{"compound": "Al3V", "space_group": "I4/mmm, #139", "system": "D0₂₂, [001] uniaxial-stress tension (transverse and shear stresses zero)", "method": "r²SCAN", "remark": "run without spin, though a magnetic state lies lower at the highest stress", "frequency of the softest non-translational phonon mode in a small supercell under 12.5% tensile strain (negative values denote imaginary modes) [THz]": 2.77, "frequency of the softest non-translational phonon mode in a small supercell under 15% tensile strain (negative values denote imaginary modes) [THz]": 2.18}
{"compound": "BeO", "space_group": "P63mc, #186", "system": "hexagonal wurtzite, shear plane (0001), shear direction [1-100], cell otherwise free to deform", "method": "r²SCAN", "lowest phonon frequency on a small supercell's q-grid at shear strain γ = 28% (zone-center acoustic modes omitted, negative for an unstable mode) [THz]": 2.24}
{"compound": "AlAs", "space_group": "F-43m, #216", "system": "uniaxial tension along [100] superimposed on a constant hydrostatic pressure of 8 GPa, other stress components relaxed, stress and strain relative to the hydrostatic state", "method": "r²SCAN", "frequency of the softest non-translational phonon mode in a small supercell under 17.5% tensile strain (negative values denote imaginary modes) [THz]": 1.87, "frequency of the softest non-translational phonon mode in a small supercell under 20% tensile strain (negative values denote imaginary modes) [THz]": 1.71}
{"compound": "HfB2", "space_group": "P6/mmm", "system": "AlB2-type structure, in tension along [2-1-10], other stresses relaxed", "method": "r²SCAN", "frequency of the softest non-translational phonon mode in a small supercell under 7.5% tensile strain (negative values denote imaginary modes) [THz]": 3.98, "frequency of the softest non-translational phonon mode in a small supercell under 10% tensile strain (negative values denote imaginary modes) [THz]": 3.71}
{"compound": "NiGe", "space_group": "Pnma, #62", "system": "MnP-type, b < a < c, uniaxial tension along [100], all other stress components relaxed", "method": "r²SCAN", "lowest Γ-point optical phonon frequency at 22.5% tension (imaginary given as negative) [THz]": 2.35}
{"compound": "RuSi", "space_group": "Pm-3m, #221", "system": "under [211] uniaxial tensile stress", "method": "r²SCAN", "frequency of the softest non-translational phonon mode in a small supercell under 5% tensile strain (negative values denote imaginary modes) [THz]": 2.67}
{"compound": "ZnO", "space_group": "P63mc, #186", "system": "hexagonal wurtzite, tensile loading parallel to [10-11], cell otherwise free to deform", "method": "r²SCAN", "frequency of the softest non-translational phonon mode in a small supercell under 18.8% tensile strain (negative values denote imaginary modes) [THz]": 1.15}
{"compound": "NiAl", "space_group": "Pm-3m", "system": "under a constant hydrostatic tension of 2 GPa, in tension along [100], other stresses relaxed, stress and strain counted from the hydrostatic state", "method": "r²SCAN", "frequency of the softest non-translational phonon mode in a small supercell under 35% tensile strain (negative values denote imaginary modes) [THz]": 1.90, "frequency of the softest non-translational phonon mode in a small supercell under 37.5% tensile strain (negative values denote imaginary modes) [THz]": 1.02}
{"compound": "Ag", "space_group": "Fm-3m, #225", "system": "fully relaxed (111)[1-10] shear deformation", "method": "r²SCAN", "lowest phonon frequency on a small supercell's q-grid at shear strain γ = 10.5% (zone-center acoustic modes omitted, negative for an unstable mode) [THz]": 1.25}
{"compound": "MgF2", "space_group": "P42/mnm", "system": "rutile-type structure, in shear on (010) along [001], other stresses relaxed", "method": "r²SCAN", "lowest phonon frequency on a small supercell's q-grid at shear strain γ = 31.5% (zone-center acoustic modes omitted, negative for an unstable mode) [THz]": 2.83}
{"compound": "Al3Ta", "space_group": "I4/mmm, #139", "system": "D022 lattice held at a constant hydrostatic tension of 2 GPa and sheared along [010] on (001), other stresses relaxed, stress and strain counted from the hydrostatically loaded state", "method": "r²SCAN", "remark": "past the first instability in r2SCAN", "lowest phonon frequency on a small supercell's q-grid at shear strain γ = 21% (zone-center acoustic modes omitted, negative for an unstable mode) [THz]": -0.23, "lowest phonon frequency on a small supercell's q-grid at shear strain γ = 24.5% (zone-center acoustic modes omitted, negative for an unstable mode) [THz]": -1.73}
{"compound": "Al2Cu", "space_group": "I4/mcm, #140", "system": "C16 crystal, stretched in the [110] direction, cell otherwise free to relax", "method": "r²SCAN", "frequency of the softest non-translational phonon mode in a small supercell under 2.5% tensile strain (negative values denote imaginary modes) [THz]": 2.20}
{"compound": "NbC", "space_group": "Fm-3m, #225", "system": "under [110] uniaxial tensile stress", "method": "r²SCAN", "remark": "past the first instability in r2SCAN", "frequency of the softest non-translational phonon mode in a small supercell under 10% tensile strain (negative values denote imaginary modes) [THz]": -1.55, "frequency of the softest non-translational phonon mode in a small supercell under 12.5% tensile strain (negative values denote imaginary modes) [THz]": -2.65, "frequency of the softest non-translational phonon mode in a small supercell under 20% tensile strain (negative values denote imaginary modes) [THz]": -3.14, "frequency of the softest non-translational phonon mode in a small supercell under 32.5% tensile strain (negative values denote imaginary modes) [THz]": -9.14}
{"compound": "Mo2C", "space_group": "Pbcn, #60", "system": "ζ-Fe2N type, a < c < b, tensile σ along [010] only, all other stress components zero", "method": "r²SCAN", "remark": "past the first instability in r2SCAN", "frequency of the softest non-translational phonon mode in a small supercell under 12.5% tensile strain (negative values denote imaginary modes) [THz]": -1.02, "frequency of the softest non-translational phonon mode in a small supercell under 15% tensile strain (negative values denote imaginary modes) [THz]": -1.45}
{"compound": "ScAl3", "space_group": "Pm-3m, #221", "system": "L1_2 structure, equibiaxial tension in the (111) plane with equal in-plane strains, free along the normal", "method": "r²SCAN", "frequency of the softest non-translational phonon mode in a small supercell under 8% biaxial strain (negative values denote imaginary modes) [THz]": 2.79, "frequency of the softest non-translational phonon mode in a small supercell under 10% biaxial strain (negative values denote imaginary modes) [THz]": 1.51}
{"compound": "SiC", "space_group": "P63mc", "system": "6H polytype, in tension along [10-10], other stresses relaxed", "method": "r²SCAN", "frequency of the softest non-translational phonon mode in a small supercell under 15% tensile strain (negative values denote imaginary modes) [THz]": 2.27}